Computed values

[ωB97M-V//ωB97X-D3(BJ)] gaseous GaBr3(CO), name: tribromo(carbonyl)gallium (remark: not checked against measurements): vertical ionization potential = 10.62 eV, first adiabatic ionization energy = 9.97 eV, EA_v = 0.19 eV, adiabatic electron affinity EA_ad = 1.88 eV, vertical electron detachment energy of the anion = 3.06 eV
[RPA@PBEsol//r2SCAN+rVV10] NH3 adsorbed on a free monolayer of WSe2, coverage 0.66 per nm², intact (remark: not checked against measurements): adsorption energy (negative if bound) = -0.10 eV
[r2SCAN-D4/SMD//B3LYP-D4 with 12 explicit outer waters] reaction [Ni(H₂O)₆]²⁺ + CH₅N ⇌ [Ni(CH₅N)(H₂O)₅]²⁺ + H₂O in aqueous solution, ligand, in any protonation state: methylamine (remark: the same calculation in ωB97M-V/SMD missed its lab check; the method's mean absolute error on like measurements is 1.9 log units): decadic logarithm of the complexation constant at 25 °C = 5.3
[HSE06] monoclinic zirconia [P2₁/c], O-site C (C_O), charge +3, spin 1/2, on the O site with 3 Zr at a mean 2.09 Å, about C1 symmetry, nucleus: Zr with 6 O at 2.03 to 2.32 Å and 1 C at 2.48 Å, 2.48 Å from the atom with the most spin (remark: the isotropic part is numerically unsure by about 3 MHz; the isotropic part lacks core polarization): smallest-magnitude principal value of the ⁹¹Zr hyperfine tensor = -32.4 MHz, ⁹¹Zr hyperfine interaction tensor eigenvalue of second-largest magnitude = -33.0 MHz, ⁹¹Zr principal hyperfine coupling constant of largest magnitude = -55.7 MHz
[HSE06] oxygen vacancy, amorphous InGaZnO₄, 270 K/ps cooling, realization no. 3 of the 168-atom cell, electron chemical potential at the CBM, atomic reference ½O₂ (remark: a learned potential made the glass; not checked against measurements): formation energy at the most stable site in charge state +2 = 2.34 eV, formation energy at the most stable site in charge state 0 = 2.01 eV
[HSE06] beta-Si3N4 [P63/m], Ir on Si's site, in its lowest form at each charge (remark: the supercell may bias an open shell's anisotropy; not checked against measurements): formation energy sensitivity to equibiaxial tensile strain in the (001) plane for the defect with charge 0, ∂E_form/∂ε = -147 meV/%, strain derivative of the defect formation energy for uniaxial stress along [100] (tensile strain positive), charge state 0, minimum over defect orientations = -178 meV/%, strain derivative of the defect formation energy for uniaxial stress along [100] (tensile strain positive), charge state 0, maximum over defect orientations = 41 meV/%
[r²SCAN] NiSi (301) twin boundary (MnP type): minimum Ni-Ni distance = 2.45 angstrom, d_min(Ni-Si) = 2.17 angstrom, minimum Si-Si distance = 2.34 angstrom
[RPBE//rev-vdW-DF2] dissociation of adsorbed SiCl₂OCH₃ into adsorbed CH₃O and SiCl₂ on the Si-terminated NbSi₂(101̄2) surface (remark: not checked against measurements): energy change of the surface reaction, each species adsorbed on its own = 0.16 eV
[ωB97M-V//ωB97X-D3(BJ)] gaseous WCl4(NCO), name: tetrachloro(isocyanato)tungsten (remark: not checked against measurements): adiabatic electron affinity EA_ad = 3.55 eV
[r²SCAN] titanium disilicide [Fddd], Ti-site Sn (Sn_Ti), lattice parameters ordered a < b < c: ΔV_rel, 192-site supercell = 11.4 Å3, separation between the defect atom and its nearest Si neighbour = 2.74 angstrom, Bader charge of the Sn defect atom = 0.22 e
[ωB97X-D3(BJ)] gaseous GaMe2(NHMe), name: dimethyl(methylamido)gallium: distance from central Ga to ligand C = 1.966 angstrom, internuclear separation R(Ga–N) = 1.827 angstrom, θ_C-Ga-C = 127 deg, smallest C–Ga–N bond angle = 116 deg, largest angle subtended at Ga by C and N = 117 deg
[HSE06 on r2SCAN geometries] amorphous In₂O₃, In atom (with a share of the trapped electrons; neighbours O at 2.08, 2.12, 2.31 and 2.39 Å; nearest metal In at 2.80 Å; 1.97 Å from the defect) at an O vacancy (charge 0; the missing O was bonded to 4 In; nearest metals In at 1.8 Å, In at 2.0 Å, In at 2.6 Å, In at 3.0 Å and In at 3.7 Å) (remark: such values missed their lab check, which had only other elements; a learned potential made the glass; it may ionize in a larger cell): C_Q(¹¹⁵In) = 317 MHz, quadrupolar asymmetry parameter η_Q = 0.39
[r2SCAN+rVV10] hydroxylated monoclinic HfO₂(1̄11) with terminal and bridging OH densities of 2.3 and 2.3 nm⁻² respectively, band of the bend of OH bonded to Hf (one mode per cell) at the reacting site before the step O-H* + SiMe3Cl → O-SiMe3* + HCl, in-plane cell area of 1.3 nm² (remark: such values missed their lab check in r2SCAN+rVV10): harmonic vibrational frequency = 689 1/cm
[RPBE ΔSCF on r2SCAN+rVV10 geometries] gaseous antimony triiodide (SbI3), Sb atom (bonded to 3 I), single molecule in vacuum (remark: its lab check passed, but lacked some of these elements): XPS chemical shift of Sb 3d5/2 vs. Sb bonded to 3 H in SbH₃(g) = 0.89 eV
[HSE06-D3(BJ)//r2SCAN+rVV10] otherwise unpassivated GaAs(110) surface, reaction AsH2* → AsH* + H* (decomposition of an adsorbed fragment; the group's H moves to a surface As atom that is three or more bonds from its site, and its As atom bonds to a surface As atom that is three or more bonds from its site) at two bonded surface atoms (Ga-AsH2 and As-H), A = 1.35 nm² per surface cell (remark: r2SCAN+rVV10 missed its lab check on barriers; a lower path may exist): ΔE‡ = 1.71 eV, reverse activation barrier E_a(rev) = 0.07 eV
[LDA] Al,F-codoped t-ZrO₂ (P42/nmc) with 3.12% Al on the cation sublattice and 1.56% F on the anion sublattice, relaxed lattice parameters and positions (zero stress), one Zr₃₁AlO₆₃F SQS, no configurational averaging (remark: not checked against measurements): average high-frequency dielectric constant ε_∞ = 5.50
[transition-state theory on HSE06-D3(BJ)//r2SCAN+rVV10] non-crystalline SiO₂ with 4.1 surface OH groups per square nanometer, reaction O-H* + Hf(NMe2)4 → O-Hf(NMe2)3* + HNMe2 (Hf(NMe2)4 = tetrakis(dimethylamido)hafnium) at a full inhibitor layer of trimethoxy(phenyl)silane (bound by SiPh(OMe)3 + H* → SiC8H11O2* + CH4O; 2.1 per nm²), less one molecule per cell,, in-plane cell area 1.45 nm², pressure of the gas 10 Pa (remark: not checked against measurements; one patch of a glass that a learned potential made; the reference layer relaxed to a lower form; the slab has a lower form; with estimated vibrations): Arrhenius activation energy for desorption of the gaseous product at 250 °C = 0.47 eV, log10 of the desorption rate constant of the gaseous product in s⁻¹ at 250 °C = 11.4
[HSE06] fluorite-type Sn₂Pt [Fm3̄m], at the r2SCAN equilibrium geometry: resistivity–mean free path product, constant-λ approximation = 14.8 ×10⁻¹⁶ Ω m²
[HSE06] F on O's site in amorphous Ga-Zn oxide (Ga:Zn = 1:2), at an O site originally bonded to Ga at 1.86 Å, Ga at 1.87 Å, Zn at 2.00 Å, Fermi level at the conduction band minimum, against ½F2 and ½O2 (remark: a learned potential made the glass; not checked against measurements; one site in one model): ΔE_f (charge +1) = -0.17 eV
[r2SCAN+rVV10] otherwise adsorbate-free Si(001)-(2×1), reaction SiHCl2* → SiCl2* + H* (decomposition of an adsorbed fragment; the group's H moves to a surface Si atom that is three or more bonds from its site, and its Si atom bonds to a surface Si atom that is two bonds from its site) at the two atoms of one dimer (Si-SiHCl2 and Si-H), A = 2.36 nm² per surface cell (remark: this method missed its lab check on barriers; a lower path may exist): activation energy from the start of the reaction path = 1.52 eV, reverse activation barrier E_a(rev) = 2.46 eV, overall activation energy, largest rise from any state to a later one = 1.52 eV
[RPBE ΔSCF on r2SCAN+rVV10 geometries] bare Cu(111), C atom (bonded to 3 H and C; one of 2 alike) of intact adsorbed iPrOH, coverage 1.14 per nm² (remark: not checked against measurements; the hole is probably overscreened in this small cell): core-level C 1s binding-energy shift (relative to C bonded to 3 H and C in gaseous iPrOH, after adding the adsorbate-free surface's work function) = -0.99 eV
[DD-PBE0 + transition-state theory with r2SCAN prefactors] H interstitial in 3:1:2 (In:Ga:Zn) amorphous In-Ga-Zn oxide, 168-atom supercell, sample 3 (remark: a learned potential made the glass; the activation energy is too high, to judge by measurements; corrected for the glass's own relaxation): log10 of the defect diffusion coefficient in cm²/s for charge state +1 at 100 °C = -19.1, log10 of the defect diffusion coefficient in cm²/s for charge state +1 at 200 °C = -15.4, log10 of the defect diffusion coefficient in cm²/s for charge state +1 at 300 °C = -13.0, log10 of the defect diffusion coefficient in cm²/s for charge state +1 at 400 °C = -11.3
[ωB97M-V without VV10//ωB97X-D3(BJ)] gaseous RhCp(CO)(SMe2), name: carbonyl(cyclopentadienyl)(dimethyl sulfide)rhodium (remark: not checked against measurements): α_iso (static, electronic) = 22.6 Å3
[harmonic transition-state theory on r2SCAN+rVV10//rev-vdW-DF2] the reaction cyclo[C(CHCH)CCHCHCHCH]* + O* → cyclo[C(CHCH)CCCHCHCH]* + OH* on Mo(321) (remark: the same calculation in rev-vdW-DF2 missed its lab check on barriers): log10 of the forward rate constant in site⁻¹ s⁻¹ at 200 °C and unit coverages = 1.7, log10 of the forward rate constant in site⁻¹ s⁻¹ at 300 °C and unit coverages = 3.7, log10 of the forward rate constant in site⁻¹ s⁻¹ at 400 °C and unit coverages = 5.1, lg(k_rev/s⁻¹) at 300 °C, site-normalised, unit coverages = 1.8
[HSE06 ΔSCF on r2SCAN geometries] amorphous In-Ga mixed oxide with a molar In-to-Ga ratio of 3:1, O atom (neighbours In at 2.11 Å (which has 6 O), In at 2.16 Å (6 O), In at 2.30 Å (5 O), In at 2.64 Å (6 O); 2.58 Å from the defect) at interstitial H (charge -1; as H on metal; nearest metals In at 1.8 Å, In at 2.2 Å, In at 2.5 Å, In at 3.0 Å and In at 3.1 Å) (remark: not checked against measurements; a learned potential made the glass; usually not the lowest form at this charge; without the cell's charged background, about 0.2 eV higher per unit of positive charge): oxygen 1s core-level binding energy minus its mean value in the film without defects = -0.89 eV
[PBEsol on r2SCAN geometries] ditungsten carbide [P3̄1m], W-site Ni (Ni_W) (remark: not checked against measurements): dissolution energy of Ni with elemental bulk Ni and W as reference states = 0.70 eV
[ωB97M-V//ωB97X-D3(BJ)] electron-induced heterolytic cleavage RhClBr₂ → RhBr₂⁺ + Cl⁻ in the gas phase (remark: not checked against measurements; a ground state's spin is unsure): 0 K thermochemical threshold energy = 8.20 eV
[r2SCAN-D4//PBE0-D3(BJ)] gas-phase reaction NbCl5(NMe3) → NbCl5 + NMe3 (remark: not checked against measurements): bond dissociation enthalpy at 298 K = 82.8 kJ/mol
[ωB97M-V//ωB97X-D3(BJ)] gaseous MnOF2, name: difluorooxomanganese (remark: not checked against measurements; the double hybrid and the other functionals disagree): EA_v = 2.18 eV
[rev-vdW-DF2] reaction CH4* → CH3* + H* on Al-terminated θ-CuAl2(001) precovered with 8.2 CH3 per nm², in-plane cell area 1.46 nm² (remark: the surface itself rearranges): transition-state C–H bond length for the bond being broken = 1.61 angstrom, magnitude of the imaginary vibrational wavenumber at the saddle point, slab kept rigid = 1247 1/cm, q_ads(TS), net Bader charge = -0.59 e, ΔE_ZPE‡ for the forward reaction = -0.11 eV
[PBEsol] titanium nitride [Fm3̄m], under (110)[11̄0] shear, all other stress components relaxed (remark: not checked against measurements; in r2SCAN an instability sets in before the peak): shear strain (engineering) at peak stress = 21 %
[BEEF-vdW on rescaled rev-vdW-DF2 geometries] outward migration of oxygen at Ru(0001), 3 O adatoms per cell (5.2 per nm²), the least tightly bound one going from its lowest-energy absorbed state 2.15–4.3 Å deep to the lowest-energy one up to 2.15 Å deep, the rest staying on the surface (remark: not checked against measurements): ZPE-uncorrected overall barrier = 1.38 eV